Simulation summary

low-density amorphous InGaZnO$_{4}$ (5.24 g/cm³), Ga atom (bonded to 4 O; 3.88 Å from the defect) at interstitial H (charge -1; as H on metal; nearest metals In at 1.7 Å, Ga at 2.7 Å, Zn at 3.0 Å, Zn at 3.3 Å and Ga at 3.5 Å)
functional: LAK on r2SCAN geometries
remark: such values missed their lab check; a learned potential made the glass; usually not the lowest form at this charge
quadrupole interaction constant C_Q of the ⁷¹Ga nucleus: -13.8 MHz

monoclinic hafnium dioxide (P2$_{1}$/c), vacancy-Mg pair (V$_{\mathrm{O}}$–Mg$_{\mathrm{Hf}}$), charge +1, spin 1/2, on the O site with 3 Hf at a mean 2.08 Å, about C1 symmetry, nucleus: O with 2 Hf at 2.00 to 2.10 Å and 1 Mg at 2.11 Å, 2.57 Å from the atom with the most spin
functional: r2SCAN on HSE06 geometries
remark: this charge is never the stable one; in a test radical the isotropic part was over 25% off the all-electron value
isotropic ¹⁷O hyperfine constant A$_{iso}$: -24.1 MHz
anisotropic ¹⁷O hyperfine coupling constant b (A∥ = a + 2b): -17.6 MHz

Zn(C$_{2}$H$_{5}$)$_{2}$(a) → Zn(C$_{2}$H$_{5}$)(a) + C$_{2}$H$_{5}$(a) on zinc-precovered molybdenum (110) at 14.3 Zn nm⁻², 1.12 nm² cell
functional: harmonic transition-state theory on RPBE//rev-vdW-DF2
remark: may be too fast, as any rise to the separated fragments isn't counted; the reactant is unbound in this method, so this means little
lg(k$_{fwd}$/s⁻¹) at 200 °C: 10.8
lg(k$_{fwd}$/s⁻¹) at 300 °C: 11.0
lg(k$_{fwd}$/s⁻¹) at 400 °C: 11.2

Ru (elemental ruthenium) (P6$_{3}$/mmc), (0001) cleavage through a layer of substitutional Al on Ru sites, 3.95 Al per nm² or 1 per 4 primitive cells of the plane, neutral cell, cut between atomic planes 2.13 Å apart
functional: PBEsol on rescaled r2SCAN geometries
remark: the same calculation in r2SCAN missed its lab check; may be of another magnetic state
change in relaxed cleavage energy per aluminum atom (energy of segregation from the crystal to the cleaved surface, negative means embrittlement): -0.96 eV
change in relaxed work of separation ΔW$_{sep}$/W$_{sep}$,0 relative to the pure crystal: -10.0 %